{"formula": "CdAg2GeTe4", "sg": "I-42m, tetragonal", "xc": "PBEsol+D3(BJ)", "calculated band gap [eV]": 0.00}